Calculated properties

1. Y-Pd-Zn compound YPdZn [Pnma, orthorhombic]: r²SCAN field gradient Vzz (Y) 3.98 ×10²¹ V/m², field gradient's asymmetry (Y) 0.15, field gradient Vzz (Zn) -2.90 ×10²¹ V/m², field gradient's asymmetry (Zn) 0.21, quadrupole coupling size (Zn) 8.57 MHz, highest NQR line (Zn) 2.55 MHz
2. Y-Ni-Al compound YNiAl2 [Cmcm, orthorhombic]: r²SCAN field gradient Vzz (Al) 2.22 ×10²¹ V/m², field gradient's asymmetry (Al) 0.15, quadrupole coupling size (Al) 7.86 MHz, highest NQR line (Al) 2.35 MHz
3. cesium potassium iridium iodide Cs2KIrI6 [Fm-3m, cubic]: r2SCAN+rVV10 field gradient Vzz (Cs) 0.00 ×10²¹ V/m², field gradient Vzz (K) 0.00 ×10²¹ V/m², field gradient Vzz (Ir) 0.00 ×10²¹ V/m², field gradient Vzz (I) 58.7 ×10²¹ V/m², field gradient's asymmetry (I) 0.00, quadrupole coupling size (I) 977 MHz
4. CuC2O2N2H10Cl2 [P-1, triclinic]: r2SCAN+rVV10 field gradient Vzz (N) 10.7 ×10²¹ V/m², field gradient's asymmetry (N) 0.68, quadrupole coupling size (N) 5.27 MHz, highest NQR line (N) 4.84 MHz, field gradient Vzz (Cu) -11.0 ×10²¹ V/m², field gradient's asymmetry (Cu) 0.18
5. ZnGeAsP [I212121, orthorhombic]: r²SCAN field gradient Vzz (Zn) -1.47 ×10²¹ V/m², field gradient's asymmetry (Zn) 0.02, quadrupole coupling size (Zn) 4.34 MHz, highest NQR line (Zn) 1.30 MHz, field gradient Vzz (Ge) -0.60 ×10²¹ V/m², field gradient's asymmetry (Ge) 0.59
6. PdAu3Sn4 [P2/c]: r²SCAN field gradient Vzz (Pd) 3.82 ×10²¹ V/m², field gradient's asymmetry (Pd) 0.69, quadrupole coupling size (Pd) 60.9 MHz, highest NQR line (Pd) 17.0 MHz
7. ZrTi2In5 [I4/mmm]: r²SCAN field gradient Vzz (Zr) 0.97 ×10²¹ V/m², field gradient's asymmetry (Zr) 0.00, quadrupole coupling size (Zr) 4.12 MHz, highest NQR line (Zr) 1.24 MHz, field gradient Vzz (Ti) 3.32 ×10²¹ V/m², field gradient's asymmetry (Ti) 0.00
8. rhombohedral GdCr3B4O12: r2SCAN+U field gradient Vzz (Gd) -8.60 ×10²¹ V/m², field gradient's asymmetry (Gd) 0.00, quadrupole coupling size (Gd) 264 MHz, highest NQR line (Gd) 132 MHz, field gradient Vzz (Cr) -0.90 ×10²¹ V/m², field gradient's asymmetry (Cr) 0.71
9. V5S6 [P-31c]: r²SCAN field gradient Vzz (S) -3.19 ×10²¹ V/m², field gradient's asymmetry (S) 0.25, quadrupole coupling size (S) 5.35 MHz, highest NQR line (S) 2.70 MHz
10. AgCoS2O8 [P-1, triclinic]: r2SCAN+U field gradient Vzz (S) -2.89 ×10²¹ V/m², field gradient's asymmetry (S) 0.27, quadrupole coupling size (S) 4.86 MHz, highest NQR line (S) 2.46 MHz
11. Bi3SnO7 [C2221]: r²SCAN field gradient Vzz (Sn) 3.65 ×10²¹ V/m², field gradient's asymmetry (Sn) 0.83
12. La-Sc-Al compound LaScAl6 [P-6m2, hexagonal]: r²SCAN field gradient Vzz (La) 2.81 ×10²¹ V/m², field gradient's asymmetry (La) 0.00, quadrupole coupling size (La) 14.0 MHz, highest NQR line (La) 3.00 MHz, field gradient Vzz (Sc) 0.47 ×10²¹ V/m², field gradient's asymmetry (Sc) 0.00
13. cesium nickel uranium selenide CsNiUSe3 [Cmcm, orthorhombic]: r2SCAN+rVV10 field gradient Vzz (Cs) 7.00 ×10²¹ V/m², field gradient's asymmetry (Cs) 0.68, quadrupole coupling size (Cs) 0.581 MHz, highest NQR line (Cs) 0.118 MHz, field gradient Vzz (Ni) -6.05 ×10²¹ V/m², field gradient's asymmetry (Ni) 0.70
14. lanthanum palladium antimonide LaPd4Sb2 [P42/mnm, tetragonal]: r²SCAN field gradient Vzz (La) 3.87 ×10²¹ V/m², field gradient's asymmetry (La) 0.84, quadrupole coupling size (La) 19.3 MHz, highest NQR line (La) 3.82 MHz, field gradient Vzz (Pd) 1.86 ×10²¹ V/m², field gradient's asymmetry (Pd) 0.79
15. IrTeI [P21/m, monoclinic]: r2SCAN+rVV10 field gradient Vzz (Te) -19.1 ×10²¹ V/m², field gradient's asymmetry (Te) 0.29, field gradient Vzz (I) 14.7 ×10²¹ V/m², field gradient's asymmetry (I) 0.79, quadrupole coupling size (I) 245 MHz, highest NQR line (I) 67.1 MHz
16. potassium sodium lithium iodide K3Na2LiI6 [C2/m, monoclinic]: r2SCAN+rVV10 field gradient Vzz (Na) 0.149 ×10²¹ V/m², field gradient's asymmetry (Na) 0.04, quadrupole coupling size (Na) 0.375 MHz, highest NQR line (Na) 0.187 MHz, field gradient Vzz (Li) 0.009 ×10²¹ V/m², field gradient's asymmetry (Li) 0.15
17. Fr-Zn-Pb compound Fr2ZnPb [Cmcm, orthorhombic]: r²SCAN field gradient Vzz (Pb) 6.65 ×10²¹ V/m², field gradient's asymmetry (Pb) 0.42
18. LaHf2Sn [Cmcm]: r²SCAN field gradient Vzz (La) -1.69 ×10²¹ V/m², field gradient's asymmetry (La) 0.01, quadrupole coupling size (La) 8.41 MHz, highest NQR line (La) 1.80 MHz, field gradient Vzz (Sn) 1.52 ×10²¹ V/m², field gradient's asymmetry (Sn) 0.04
19. lanthanum iron oxide La2FeO5 [Pnma, orthorhombic]: r2SCAN+U field gradient Vzz (Fe) 6.60 ×10²¹ V/m², field gradient's asymmetry (Fe) 0.75
20. Sr-Tl-Sn compound Sr4TlSn3 [Pmm2, orthorhombic]: r²SCAN field gradient Vzz (Tl) 9.95 ×10²¹ V/m², field gradient's asymmetry (Tl) 0.12
21. Ca-Cu-Al compound CaCu3Al2 [Cmmm, orthorhombic]: r²SCAN field gradient Vzz (Ca) 1.77 ×10²¹ V/m², field gradient's asymmetry (Ca) 0.30, quadrupole coupling size (Ca) 1.75 MHz, highest NQR line (Ca) 0.371 MHz, field gradient Vzz (Al) 1.19 ×10²¹ V/m², field gradient's asymmetry (Al) 0.61
22. Sr-Ag-Zn compound SrAg2Zn10 [Fmmm, orthorhombic]: r²SCAN field gradient Vzz (Sr) -2.80 ×10²¹ V/m², field gradient's asymmetry (Sr) 0.96, quadrupole coupling size (Sr) 20.6 MHz, highest NQR line (Sr) 3.16 MHz, field gradient Vzz (Ag) -4.74 ×10²¹ V/m², field gradient's asymmetry (Ag) 0.37
23. potassium copper hafnium selenide K2Cu2HfSe4 [C2/m, monoclinic]: r²SCAN field gradient Vzz (K) -1.22 ×10²¹ V/m², field gradient's asymmetry (K) 0.03, quadrupole coupling size (K) 1.78 MHz, highest NQR line (K) 0.890 MHz, field gradient Vzz (Cu) 1.40 ×10²¹ V/m², field gradient's asymmetry (Cu) 0.78
24. Ca-Bi compound CaBi [P63/mmc, hexagonal]: r2SCAN+rVV10 field gradient Vzz (Ca) -0.47 ×10²¹ V/m², field gradient's asymmetry (Ca) 0.00, quadrupole coupling size (Ca) 0.462 MHz, highest NQR line (Ca) 0.099 MHz, field gradient Vzz (Bi) 96.5 ×10²¹ V/m², field gradient's asymmetry (Bi) 0.00
25. Ca3Rh2As4 [C2/m]: r²SCAN field gradient Vzz (Rh) 2.82 ×10²¹ V/m², field gradient's asymmetry (Rh) 0.42
26. RhPdGe [Pnma]: r²SCAN field gradient Vzz (Rh) 1.51 ×10²¹ V/m², field gradient's asymmetry (Rh) 0.23, field gradient Vzz (Pd) -1.58 ×10²¹ V/m², field gradient's asymmetry (Pd) 0.07, quadrupole coupling size (Pd) 25.1 MHz, highest NQR line (Pd) 7.53 MHz
27. RaGdAgSe3 [Cmcm]: r2SCAN+rVV10 field gradient Vzz (Ag) -2.26 ×10²¹ V/m², field gradient's asymmetry (Ag) 0.59, field gradient Vzz (Ra) 3.09 ×10²¹ V/m², field gradient's asymmetry (Ra) 0.07, field gradient Vzz (Gd) 5.01 ×10²¹ V/m², field gradient's asymmetry (Gd) 0.17
28. K2LiVSe4 [Fddd]: r2SCAN+rVV10 field gradient Vzz (Se) 3.44 ×10²¹ V/m², field gradient's asymmetry (Se) 0.36
29. protactinium ruthenium phosphide PaRuP [P-6m2, hexagonal]: r²SCAN field gradient Vzz (Ru) 22.3 ×10²¹ V/m², field gradient's asymmetry (Ru) 0.00, quadrupole coupling size (Ru) 248 MHz, highest NQR line (Ru) 74.4 MHz, field gradient Vzz (P) -0.92 ×10²¹ V/m², field gradient's asymmetry (P) 0.00
30. Co-Be compound CoBe2 [Cmcm, orthorhombic]: r²SCAN field gradient Vzz (Co) 2.24 ×10²¹ V/m², field gradient's asymmetry (Co) 0.04, quadrupole coupling size (Co) 22.7 MHz, highest NQR line (Co) 4.86 MHz
31. thallium yttrium neptunium selenide Tl4Y3NpSe8 [R-3m, rhombohedral]: r2SCAN+rVV10 field gradient Vzz (Y) 1.02 ×10²¹ V/m², field gradient's asymmetry (Y) 0.27
32. niobium iron phosphide NbFeP [Pnma, orthorhombic]: r²SCAN field gradient Vzz (P) 1.38 ×10²¹ V/m², field gradient's asymmetry (P) 0.80